First-principles data

In3P2Sb (Imm2, orthorhombic)
functional: optB88-vdW
volume: 29.3 Å³ per atom

ordered Cd0.5Zn0.5Te (P-4m2, tetragonal)
functional: revPBE+D3
volume: 31.9 Å³ per atom

ZrSi2N4 (Pm, monoclinic)
functional: GGA-PBE
volume: 12.4 Å³ per atom

Cd2MnSeTe2 (Imm2, orthorhombic), -3% biaxial strain parallel to (001)
functional: GGA-PBEsol
volume: 30.2 Å³ per atom

ordered In0.75Ga0.125Al0.125As (Pm, monoclinic)
functional: GGA-PBEsol
volume: 26.9 Å³ per atom

epsilon-FeSi (P213, cubic)
functional: SevenNet-l3i5 (machine-learned potential)
volume: 11.0 Å³ per atom

Ge2SiN4 (P21/m, monoclinic), +3% biaxial strain parallel to (001)
functional: DFT-LDA
volume: 11.9 Å³ per atom

ordered In0.75Ga0.25Se0.5S0.5 (P3m1, trigonal)
functional: PET-MAD-S 1.6+D3(BJ) (machine-learned potential)
volume: 26.6 Å³ per atom